First-principles data

With harmonic transition-state theory on RPBE//rev-vdW-DF2, we obtain for the surface reaction RuOF_ads → RuO_ads + F_ads on Ru(0001) with 5.9 × 10¹⁴ cm⁻² of preadsorbed N (slab cell with a surface area of 1.02 nm²) (remark: the barrier may be too high, as the path starts above the reactants' lowest state) a log₁₀ of the forward rate constant k_f (s⁻¹) at 200 °C of -1.5, a log₁₀ of the forward rate constant k_f (s⁻¹) at 300 °C of 0.9, a log₁₀ of the forward rate constant k_f (s⁻¹) at 400 °C of 2.5 and a common logarithm of the rate constant of the back reaction in s⁻¹ per site, at 300 °C and unit coverages of -1.2. With r2SCAN + spin-orbit coupling + a Boltzmann size-effect model, we obtain for orthorhombic ScRuSi (Fuchs–Sondheimer p = 0, no grain-boundary scattering, averaged over orientations) (remark: not checked against measurements; its bulk resistivity comes from a calculation that missed its lab check) a 295 K resistivity of a 5 nm-thick film of 104 μΩ cm, a 295 K resistivity of a 10 nm-thick film of 95.3 μΩ cm, a 295 K resistivity of a 20 nm-thick film of 91.3 μΩ cm and a 295 K resistivity of a 50 nm-thick film of 89.0 μΩ cm. Calculations on polar orthorhombic (Pca21) Hf0.5Zr0.5O2 with Ga on 3.12% of the cation sites, Sc on 3.12% of the cation sites and compensating vacancies on 1.56% of the O sites (stress-free, one quasi-random Hf15Zr15GaScO63 cell, uniform polarization reversal with the polar and spacer layers swapping roles) with r2SCAN+rVV10 (remark: this method missed its lab check; another path to the same state is lower; real films switch at far lower fields) yield an ideal coercive field from the steepest point of the switching energy profile, forward of 17.1 MV/cm and an ideal coercive field from the steepest point of the switching energy profile, backward of 13.7 MV/cm. With PBE0-D3(BJ), we obtain for gaseous B(NH2)2(NMe2) a molecular dipole moment of 0.40 D, a highest occupied molecular orbital eigenvalue, ε_HOMO of -5.91 eV, a calculated HOMO–LUMO gap of 5.67 eV, a zero-point vibrational correction of 369.3 kJ mol⁻¹, a S° at T = 298 K of 366 J/(mol K) and a strongest infrared absorption peak, harmonic wavenumber of 1633 cm^-1. With optB88-vdW on rev-vdW-DF2 geometries, we obtain for an ordered monolayer of the thiol C12H23F3S (R-SH → RS* + ½ H2, R = 12,12,12-trifluorododecyl) on pristine (110) facet of Mo (surface density 3.58 molecules per nm², 1 in each cell) (remark: not checked against measurements) an average reaction energy per adsorbate (uncoated surface and gas as reference, negative = favourable) of -3.82 eV. With HSE06 on r2SCAN geometries, we obtain for an O atom (bonded to 1 In and 3 Zn; 3.16 Å from the defect) at interstitial H (charge -1; as a hydroxyl; nearest metals Zn at 2.4 Å, Zn at 2.5 Å, Ga at 2.5 Å, Zn at 2.9 Å and Zn at 3.1 Å) in a-InGaZnO4 (cooling rate 270 K/ps) (remark: such values missed their lab check; a learned potential made the glass; metals trap two of the electrons, and in HSE06 such forms are almost never as stable as charge +1; the sign means little, as η is near 1) an oxygen-17 quadrupolar coupling C_Q of -1.34 MHz. Calculations on the gas-phase reaction [Sc(tBu)3]2 → 2 Sc(tBu)3 with a collision-limit estimate on ωB97M(2)//PBE0-D3(BJ) (remark: not checked against measurements; the functionals disagree widely; a species has a lower, rearranged form) yield an upper-bound log10 k(p→∞) at 200 °C, with k in s⁻¹ of 6.9, an upper-bound log10 k(p→∞) at 300 °C, with k in s⁻¹ of 9.5 and an upper-bound log10 k(p→∞) at 400 °C, with k in s⁻¹ of 11.3. Calculations on the cleavage of the Si–Ge bond by HF in water for the Si(OH)3-GeH3 cluster model of SiGe (3 extra explicit H2O, [etchant] = 1 M, associative pathway) with PBE0-D3(BJ)/SMD//B3LYP-D4 (remark: this method missed its lab check) yield a Gibbs energy change ΔG for forming the prereaction complex from the separated reactants at 25 °C of 16.1 kJ mol⁻¹, a ΔG‡(TS1) relative to separated reactants (Si–F formation + 2 H transfers, 25 °C) of 54.5 kJ mol⁻¹, a free energy of intermediate 1 (adduct) at 25 °C with respect to the separated reactants of 37.5 kJ mol⁻¹, a G(TS2) − G(separated reactants) for the Si–Ge bond-breaking step at 25 °C of 55.2 kJ mol⁻¹, a Gibbs energy of the 2nd intermediate with respect to the infinitely separated reactants at 25 °C (bond ruptured, new group attached to the centre) of 31.8 kJ mol⁻¹ and a G(product complex) − G(separated reactants) at 25 °C of -79.9 kJ mol⁻¹. Calculations on C on N's site next to O on N's site in BN (F-43m) (charge 0) with r2SCAN meta-GGA (remark: such values missed their lab check) yield a N 1s binding-energy shift from the defect-free crystal in the initial-state approximation (average of 2 atoms 2.8 Å from the defect center) of 0.25 eV, a N 1s binding-energy shift from the defect-free crystal in the initial-state approximation (average of 4 atoms 3.4 Å from the defect center) of 0.28 eV, an initial-state N 1s core-level binding energy shift relative to the pristine crystal for an atom 3.8 Å from the defect center of 0.29 eV and an initial-state N 1s core-level binding energy shift relative to the pristine crystal for an atom 3.9 Å from the defect center of -0.32 eV. Calculations on an isolated neutral Li–In atom pair (zero of energy at infinitely separated atoms, lowest electronic state obtained) with scalar-relativistic MP2 (remark: not checked against measurements) yield an interaction energy at a separation of 1.4 Å of 7.432 eV, an interaction energy at a separation of 1.5 Å of 5.239 eV, an interaction energy at a separation of 1.6 Å of 3.666 eV, an interaction energy at a separation of 1.8 Å of 1.711 eV, an interaction energy at a separation of 2 Å of 0.617 eV and an interaction energy at a separation of 2.2 Å of -0.107 eV. Calculations on a Si atom (bonded to 4 O at 1.60 to 1.63 Å; 5.1 Å into the amorphous SiO2 from the interface) in a stack of amorphous SiO2 on β-Ga2O3(010) with r2SCAN ΔSCF on HSE06 geometries (remark: atoms' shifts narrowly missed their lab check; one small model of the interface; the frozen core made Si's shifts 12% too large in test molecules) yield a Si 2p chemical shift from the average binding energy in the bulk-like region of the amorphous SiO2 of 0.17 eV. With DD-r2SCAN, we obtain for Fe on Hf's site in HfZrO4 (Pc) (an ordered alloy, in its lowest form at each charge) (remark: not checked against measurements) a charge-state -2 relaxation volume, Fermi level pinned to the valence band edge of 3.7 Å^3 and a V_rel (q = -2, E_F = CBM) of -0.7 Å^3. With LAK on r2SCAN geometries, we obtain for an O atom (neighbours Ga at 1.83 Å (which has 4 O), Zn at 1.97 Å (4 O), Zn at 2.10 Å (4 O), Zn at 2.25 Å (5 O); 2.92 Å from the defect) at an O vacancy (charge +1; the missing O was bonded to 1 Ga and 3 Zn; nearest metals Zn at 1.7 Å, Zn at 1.7 Å, Zn at 2.5 Å, Ga at 2.8 Å and Zn at 3.1 Å) in a-InGaZnO (In:Ga:Zn = 1:3:6) (remark: not checked against measurements; a learned potential made the glass; this form is never the stable one in HSE06) a Fermi contact coupling A_iso of ¹⁷O of -52.8 MHz, a principal ¹⁷O hyperfine coupling constant of smallest magnitude of -46.0 MHz, a principal ¹⁷O HFCC (middle in magnitude) of -46.2 MHz and a principal ¹⁷O hyperfine coupling constant of largest magnitude of -66.3 MHz. Calculations on the gas-phase dissociation SiH(vinyl) → SiH + C2H3 with r2SCAN-D4//ωB97X-D3(BJ) (remark: not checked against measurements) yield a bond dissociation energy D_0 of 3.38 eV. Calculations on a Cr-for-Ga substitution in beta-Ga2O3 (C2/m) (charge 0, spin 3/2, on the Ga site with 6 O at a mean 2.00 Å, about Cs symmetry, nucleus: Ga with 4 O at 1.83 to 1.86 Å, 3.3 Å from the atom with the most spin) with DD-PBE0 on HSE06 geometries yield a nuclear quadrupole coupling constant (NQCC) of gallium-69 of 15.4 MHz and a N↑ − N↓ in the atom's Voronoi cell of 0.002 electrons. Calculations on the gas-phase silylation reaction Ir(CH2CHCH2)(CO)3 + SiH4 → Ir(SiH3)(CO)3 + CH3CHCH2 with transition-state theory with Eckart tunneling on r2SCAN-D4//ωB97X-D3(BJ) (remark: not checked against measurements; part of the path wasn't followed, so the barrier may be higher; one step's saddle wasn't found in DFT) yield a log10 of the high-pressure-limit rate constant (cm³ molecule⁻¹ s⁻¹) at 100 °C of -21.1, a log10 of the high-pressure-limit rate constant (cm³ molecule⁻¹ s⁻¹) at 200 °C of -19.4, a log10 of the high-pressure-limit rate constant (cm³ molecule⁻¹ s⁻¹) at 300 °C of -18.2 and a log10 of the high-pressure-limit rate constant (cm³ molecule⁻¹ s⁻¹) at 400 °C of -17.4.